a-SiO2 surface at a free OH coverage of 1.4 per nm², one impact of a neutral 35 eV Ar atom, incident along the normal, aimed at a point 0.1 Å from the highest Si atom, on a line that passes 1.28 Å from O at the top and 1.96 Å from H 0.1 Å above the top, slab at 0 K; r2SCAN+rVV10 on r2SCAN geometries (remark: not checked against measurements; a longer run might end differently; one trajectory, not a mean; a learned potential made the glass); net energy change of the relaxed slab plus any departed species at rest, relative to the pristine slab and the free projectile: 2.90 eV
uncovered (-111) face of HfO2 in the monoclinic phase, one impact of a neutral 35 eV Ar atom, incident along the normal, aimed at a point 0.1 Å from the highest atom, which is O, on a line that passes 0.10 Å from O at the top and 1.82 Å from Hf 0.9 Å below the top, slab at 0 K; r2SCAN (remark: not checked against measurements; one trajectory, not a mean); net energy change of the relaxed slab plus any departed species at rest, relative to the pristine slab and the free projectile: 1.44 eV